Calculated properties

* oxygen on Rh(111), after 4.6 L of O2 at 450 K: kinetic Monte Carlo on BEEF-vdW (VASP) oxygen coverage 0.35 ML
* O/Ru(0001) (ε = +2%, 30 L O$_{2}$ dosed at 400 K): kinetic Monte Carlo on PET-MAD (a learned potential) oxygen coverage 0.85 ML
* oxygen adlayer formed by exposing Nb(110) to 13.1 langmuirs of O$_{2}$ at 400 K: kinetic Monte Carlo on BEEF-vdW (VASP) oxygen coverage 0.85 ML
* oxygen adlayer formed by exposing Co(0001) to 1.6 langmuirs of O$_{2}$ at 300 K: kinetic Monte Carlo on BEEF-vdW (VASP) oxygen coverage 0.30 ML